First-principles data

formula	case	theory	remark	initial-state O 1s binding energy relative to the average for oxygen in the defect-free film [eV]	O 1s binding energy shift in the initial-state approximation, relative to the same atom without the defect [eV]
amorphous Ga-Zn oxide (Ga:Zn = 1:1)	O atom (bonded to 2 Ga and 1 Zn; to 3 Ga without the defect; 3.99 Å from the defect) at interstitial H (charge -1; as a hydroxyl; nearest metals Zn at 2.2 Å, Zn at 2.3 Å, Zn at 2.4 Å, Zn at 2.5 Å and Zn at 2.8 Å)	r2SCAN	not checked against measurements; a learned potential made the glass; metals trap two of the electrons; includes a lasting rearrangement of the glass; without the cell's charged background, about 0.2 eV higher per unit of positive charge; with the core hole its sign may differ	-0.24	-0.15
Ga-Zn-O in the amorphous phase (Ga:Zn at. ratio 1:2)	O atom (bonded to 1 Ga and 2 Zn; to 1 Ga and 3 Zn without the defect; 1.85 Å from the defect) at an O vacancy (charge +2; the missing O was bonded to 2 Ga and 2 Zn; nearest metals Zn at 2.1 Å, Ga at 2.5 Å, Ga at 2.6 Å, Ga at 2.6 Å and Zn at 2.7 Å)	r2SCAN	not checked against measurements; a learned potential made the glass; without the cell's charged background, about 0.2 eV higher per unit of positive charge; with the core hole its sign may differ	-0.15	0.14
In-Ga-O in the amorphous phase (In:Ga at. ratio 1:5)	O atom (bonded to 1 In and 2 Ga; to 2 Ga without the defect; 3.53 Å from the defect) at an O vacancy (charge +2; the missing O was bonded to 1 In and 2 Ga; nearest metals Ga at 2.5 Å, In at 2.7 Å, In at 3.4 Å, Ga at 3.6 Å and Ga at 3.7 Å)	r2SCAN	not checked against measurements; a learned potential made the glass; includes a lasting rearrangement of the glass; without the cell's charged background, about 0.2 eV higher per unit of positive charge; with the core hole its sign may differ	-0.01	-0.20
amorphous In-Ga-Zn oxide (In:Ga:Zn = 3:2:1)	O atom (bonded to 2 In and 2 Ga; 2.74 Å from the defect) at an O vacancy holding two H (charge 0; as two H on metals; the missing O was bonded to 1 In, 1 Ga and 1 Zn; nearest metals Ga at 1.8 Å, Zn at 1.9 Å, In at 2.2 Å, Ga at 3.2 Å and Ga at 3.5 Å)	r2SCAN	not checked against measurements; a learned potential made the glass; with the core hole its sign may differ	0.44	0.07
amorphous In-Ga-Zn-O (In:Ga:Zn = 1:4:1)	O atom (bonded to 2 Ga and 1 Zn; 3.11 Å from the defect) at interstitial H (charge -1; as a hydroxyl; nearest metals Ga at 2.4 Å, Ga at 2.7 Å, In at 2.8 Å, In at 3.0 Å and Ga at 3.1 Å)	r2SCAN	not checked against measurements; a learned potential made the glass; metals trap two of the electrons, and in HSE06 such forms are almost never as stable as charge +1; without the cell's charged background, about 0.2 eV higher per unit of positive charge; with the core hole its sign may differ	0.26	-0.07
amorphous In-Ga oxide (In:Ga = 2:1)	O atom (bonded to 2 In and 1 Ga; 3.46 Å from the defect) at an O vacancy with one H 2.8 Å away (charge -1; as H on metal; the missing O was bonded to 2 In and 2 Ga; the metals nearest to the vacant site are In at 1.8 Å, Ga at 1.9 Å, In at 2.2 Å, Ga at 2.5 Å and Ga at 3.6 Å)	r2SCAN	not checked against measurements; a learned potential made the glass; metals trap two of the electrons, and in HSE06 such forms are almost never as stable as charge +1; includes a lasting rearrangement of the glass; without the cell's charged background, about 0.2 eV higher per unit of positive charge; with the core hole its sign may differ	-0.34	0.32
amorphous In-Ga-Zn-O (In:Ga:Zn = 4:1:1)	O atom (neighbours Zn at 1.96 Å (which has 5 O), In at 2.04 Å (5 O), In at 2.06 Å (6 O); 3.15 Å from the defect) at an O vacancy holding one H (charge -1; as H on metal; the missing O was bonded to 3 In; nearest metals In at 1.4 Å, In at 2.2 Å, In at 2.6 Å, In at 3.6 Å and Ga at 3.8 Å)	r2SCAN	not checked against measurements; a learned potential made the glass; metals trap two of the electrons, and in HSE06 such forms are almost never as stable as charge +1; includes a lasting rearrangement of the glass; without the cell's charged background, about 0.2 eV higher per unit of positive charge; with the core hole its sign may differ	-0.84	-0.78
Ga-Zn-O in the amorphous phase (Ga:Zn at. ratio 5:1)	O atom (bonded to 3 Ga; 3.09 Å from the defect) at an O vacancy (charge 0; the missing O was bonded to 2 Ga and 1 Zn; nearest metals Ga at 1.6 Å, Ga at 1.6 Å, Zn at 2.3 Å, Ga at 2.9 Å and Ga at 3.2 Å)	r2SCAN	not checked against measurements; a learned potential made the glass; with the core hole its sign may differ	-0.68	-0.37
In-Ga-O in the amorphous phase (In:Ga at. ratio 1:2)	O atom (of a hydroxyl; neighbours Ga at 1.85 Å (which has 4 O), In at 2.15 Å (6 O); H at 0.974 Å; 0.97 Å from the defect) at interstitial H (charge +1; as a hydroxyl; nearest metals Ga at 2.4 Å, In at 2.6 Å, In at 2.7 Å, In at 3.0 Å and Ga at 3.1 Å)	r2SCAN	not checked against measurements; a learned potential made the glass; without the cell's charged background, about 0.2 eV higher per unit of positive charge; with the core hole its sign may differ	1.06	1.39
amorphous In2O3	O atom (bonded to 3 In; 2.85 Å from the defect) at interstitial H (charge -1; as a hydroxyl; nearest metals In at 2.5 Å, In at 2.6 Å, In at 2.6 Å, In at 2.7 Å and In at 3.0 Å)	r2SCAN	not checked against measurements; a learned potential made the glass; it may ionize in a larger cell; metals trap two of the electrons, and in HSE06 such forms are almost never as stable as charge +1; includes a lasting rearrangement of the glass; without the cell's charged background, about 0.2 eV higher per unit of positive charge; with the core hole its sign may differ	0.06	-0.07
Ga-Zn-O in the amorphous phase (Ga:Zn at. ratio 2:1)	O atom (bonded to 1 Ga and 2 Zn; 3.45 Å from the defect) at an O vacancy (charge 0; the missing O was bonded to 2 Ga and 1 Zn; nearest metals Ga at 1.5 Å, Ga at 1.6 Å, Zn at 2.4 Å, Zn at 3.1 Å and Ga at 3.2 Å)	r2SCAN	not checked against measurements; a learned potential made the glass; with the core hole its sign may differ	-0.22	0.29
amorphous InGaZnO₄ generated with a cooling rate of 270 K/ps	O atom (bonded to 1 In and 3 Zn; 3.99 Å from the defect) at an O vacancy with one H 3.5 Å away (charge -1; as H on metal; the missing O was bonded to 1 In and 3 Zn; the metals nearest to the vacant site are In at 1.6 Å, In at 1.8 Å, Zn at 2.0 Å, Zn at 3.6 Å and In at 3.9 Å)	r2SCAN	not checked against measurements; a learned potential made the glass; metals trap two of the electrons, and in HSE06 such forms are almost never as stable as charge +1; includes a lasting rearrangement of the glass; without the cell's charged background, about 0.2 eV higher per unit of positive charge; with the core hole its sign may differ	-0.14	0.18